Task: estimate the DFT (PBEsol) result for the band of the Si-O stretch of OH bonded to Si (mixed with the motion of the slab's own bonds; bend of CH bonded to two C and Ir; one mode per cell) at the reacting site after the step O-H* + Ir(MeCp)(chd) → O-Ir(chd)* + MeCpH (chd = 1,3-cyclohexadiene) on alpha-cristobalite SiO2 (101) surface carrying 4.9 × 10¹⁴ single silanols/cm² (simulation cell of 1.6 nm²) (remark: such values missed their lab check in r2SCAN+rVV10; the product may have lower forms).
Answer: harmonic wavenumber 966 cm-1